Simulation summary

bare monoclinic HfO₂(1̄11) substrate, ordered monolayer of the phosphonic acid C11H26NO3P (R-PO(OH)2 → RPO3H* + H*, R = 11-aminoundecyl, H* on a surface anion) by BEEF-vdW on rev-vdW-DF2 geometries (remark: this kind of calculation missed its lab check; at one density or more, a proton has passed between the heads, so the equation gives their average form; at one density or more, protons moved, so the layer isn't quite the equation's product) -> energetically most favourable coverage on a per-molecule basis, of 2.29 and 4.58 2.29 molecules/nm²